Q: What does r²SCAN+U+rVV10 give for C8H13BaCoNO10 (space group P-1)?
A: The enthalpy of formation is -0.9 eV atom⁻¹.

Q: What does r2SCAN give for Rb2SbClF6 (space group C2/m)?
A: The enthalpy of formation is -2.6 eV atom⁻¹.

Q: What does r2SCAN give for Y2Pt4ZnSn3 (space group P-4m2)?
A: The enthalpy of formation is -0.8 eV atom⁻¹.

Q: What does r²SCAN+U give for Ac2MgMoO6 (space group P-1)?
A: The enthalpy of formation is -3.2 eV atom⁻¹.

Task: estimate the r²SCAN+U+rVV10 result for K3Mn2Br3Cl4 (space group Immm).
Answer: enthalpy of formation -1.8 eV atom⁻¹

Task: estimate the r2SCAN result for La4Rh12B3As (space group Im-3m).
Answer: enthalpy of formation -0.7 eV atom⁻¹

Q: What does r²SCAN+rVV10 give for Rb2PaPu2S6 (space group C2/m)?
A: The enthalpy of formation is -1.9 eV atom⁻¹.

Task: estimate the r2SCAN result for Li6WP4 (space group P63mc).
Answer: enthalpy of formation -0.7 eV atom⁻¹